Crystal, Symmetry, Case, Theory, Remark, Result
InGaZnO4 in the amorphous state, -, "O atom (bonded to 1 In, 1 Ga and 2 Zn; 3.12 Å from the defect) at interstitial H (charge -1; as H on metal; nearest metals Zn at 1.6 Å, Zn at 1.8 Å, In at 2.7 Å, In at 2.7 Å and Zn at 3.2 Å)", HSE06 on r2SCAN geometries, such values missed their lab check; a learned potential made the glass; usually not the lowest form at this charge; includes a lasting rearrangement of the glass, quadrupole coupling C_Q of ¹⁷O -3.17 MHz
the gas-phase reaction SiH3OCH(CH2N(CH3)2)(CH3) → Hdmap + SiH2, -, Hdmap: 1-dimethylamino-2-propanol, rev-vdW-DF2//PBE0-D3(BJ), the same calculation in ωB97M-V missed its lab check on main-group barriers; the saddle lies below the separated products, activation enthalpy at 298 K (one step) 230.3 kJ/mol
"Ru interstitial in hydrogenated amorphous silicon nitride (a-SiN:H, 20 at.% H)", -, "total charge +3, EF halfway between the band edges, sample mean over cells with the metal at each cell's lowest-energy site", r²SCAN, not checked against measurements; the glass is a bond-switching model; charge or spin leaves the guest in some cells; an electronic state is unsure; the guest binds to a flaw of the glass in some cells, solution energy (against bulk Ru) 6.78 eV; solution energy (against a free Ru atom) 0.51 eV
4H-carborundum, -, "Ti_i, net spin moment: 1 μB for charge +3, 2 μB for charge +2", HISS, such values missed their lab check, "relaxation energy (charge +3, from the geometry of charge +2) 0.42 eV; Huang Rhys factor (charge +3, from the geometry of charge +2) 7.6; effective phonon energy (charge +3, along the +3/+2 configuration coordinate) 49 meV; relaxation energy (charge +2, from the geometry of charge +3) 0.50 eV; Huang Rhys factor (charge +2, from the geometry of charge +3) 8.4; effective phonon energy (charge +2, along the +3/+2 configuration coordinate) 54 meV"
amorphous Al2O3 (7.2 OH/nm²) after the reaction O-H* + Ru(PhEt)(Et-chd) → O-Ru(PhEt)(Et-chd·H)*, -, "reaction Ru(PhEt)(Et-chd·H)* + H2 → RuH(PhEt)(Et-chd·H)* + H* (with that H on an atom that held the fragment), simulation cell cross-section 1.11 nm²", r2SCAN+rVV10, one patch of a glass that a learned potential made; the reference surface relaxed to a lower form; the slab has a lower form; the surface rearranged as it relaxed, H-O distance at the transition state (a bond that the reaction forms) 2.14 Å; Ru-H distance at the transition state (a bond that the reaction forms) 2.60 Å; H-H distance at the transition state (a bond that the reaction breaks) 0.76 Å; lower bound on the transition state's imaginary frequency 193 cm-1
CuAl2 (copper dialuminide), "I4/mcm, no. 140", "vacancy-assisted tungsten migration, substitutional on the Al site, paired with V_Al", PBEsol on r2SCAN geometries, the same calculation in r2SCAN missed its lab check, activation energy of diffusion at a fixed vacancy concentration 0.94 eV
gaseous CrO2F, -, name: fluorodioxochromium, binary-encounter-Bethe (BEB) theory on Hartree-Fock orbitals with an ωB97M-V threshold, not checked against measurements; its ionization threshold is unsure; Hartree-Fock's electronic state may differ from DFT's, total electron-impact ionization cross section at 100 eV 5.89 Å²; total electron-impact ionization cross section at 200 eV 5.51 Å²; total electron-impact ionization cross section at 500 eV 3.71 Å²; total electron-impact ionization cross section at 1000 eV 2.38 Å²
NH3-mediated Ti–O bond hydrolysis in Ti(OH)3–OTi(OH)3 (TiO2 cluster model) in water, -, "3 additional explicit water molecules, 1 M etchant, hydrolysis", LC-ωPBE-D3(BJ)/SMD//B3LYP-D4, "this method missed its lab check; the change with temperature is unreliable; the metal has fewer neighbors than in many solids, so may react far more easily than its film; the metal may hold too few waters; ωB97M-V's barriers on metals are below measured ones; forms with a further bridge, which can be much lower, were left out", "log10 of the Eyring rate per bond in s⁻¹ (80 °C, 1 mol/L of etchant) 6.4"
isolated neutral B–Co atom pair, -, lowest-energy electronic solution found, scalar-relativistic r2SCAN, -, energy of the next electron configuration found above the lowest (0.1 Å apart) 0.53 eV; energy of the next electron configuration found above the lowest (0.125 Å apart) 0.55 eV; energy of the next electron configuration found above the lowest (0.15 Å apart) 0.47 eV; energy of the next electron configuration found above the lowest (0.2 Å apart) 0.17 eV; energy of the next electron configuration found above the lowest (0.25 Å apart) 0.05 eV; energy of the next electron configuration found above the lowest (0.3 Å apart) 0.09 eV
"the aqueous conversion of [Ti(HPO4)(OH)3(H2O)2]⁻ (distorted octahedral, singlet, ligand bound by 1 phosphoryl O, protonated at phosphoryl O) to [Ti(HPO4)(OH)3]⁻ (trigonal bipyramidal, singlet, ligand bound by 2 phosphoryl O, protonated at phosphoryl O)", -, "balanced by liquid water; ligand, in any protonation state: phosphate", r2SCAN-D4/SMD//B3LYP-D4 with no outer waters, not checked against measurements, standard Gibbs energy change at 25 °C -6.0 kJ/mol
In2O3 in the amorphous state, -, "O atom (neighbours In at 2.12 Å (which has 5 O), In at 2.15 Å (5 O), In at 2.15 Å (4 O), In at 2.52 Å (6 O); 2.73 Å from the defect) at an O vacancy (charge +1; the missing O was bonded to 3 In; nearest metals In at 1.9 Å, In at 2.0 Å, In at 2.9 Å, In at 3.6 Å and In at 3.7 Å)", HSE06 on r2SCAN geometries, not checked against measurements; a learned potential made the glass; it may ionize in a larger cell; this form is never the stable one in HSE06, isotropic ¹⁷O hyperfine coupling -66.4 MHz; principal ¹⁷O hyperfine value (smallest in size) -58.4 MHz; principal ¹⁷O hyperfine value (middle in size) -58.8 MHz; principal ¹⁷O hyperfine value (largest in size) -82.1 MHz
a-SiO2 with a surface OH coverage of 4.1 per nm², -, "reaction O-H* + Ge2H6 → O-GeH2(GeH3)* + H2, simulation cell cross-section 1.45 nm²", rev-vdW-DF2//r2SCAN+rVV10, not checked against measurements; one patch of a glass that a learned potential made; the slab has a lower form, reaction energy (from the separated reactants to the adsorbed products) -0.41 eV; reaction energy (from the separated reactants to the separated products) -0.40 eV; desorption energy of the gaseous product 0.01 eV
Σ5 (310)[001] symmetric tilt grain boundary in bcc Mo, -, -, r²SCAN, not checked against measurements, work of separation 4.90 J/m²
N_i at the RuAl(110)/Ti(0001) CSL interface, -, "1.26 nm² of interface per solute atom, supercell with 10:18 surface cells, rotation angle 5.3°, in-plane strains in Ti of -2.2% and -4.2%", RPBE, "not checked against measurements; an idealized interface, with no sites tried inside the Ti", segregation energy from an interstitial site in bulk RuAl (negative if bound) (most stable site) -2.32 eV
scission of surface-bound CCHCHC(C)O into surface-bound CCHCHCO and a carbon adatom on Ir(211), -, -, RPBE//rev-vdW-DF2, "the barrier may be far too high, as the path may not begin at the reactant's lowest pose", activation barrier from the adsorbed reactant 0.95 eV
gas-phase dissociation i-C3F7CN → CF3CFCN + CF3, -, parent molecule: heptafluoroisobutyronitrile, PBE0-D3(BJ)//ωB97X-D3(BJ), not checked against measurements, bond dissociation energy at 0 K 3.12 eV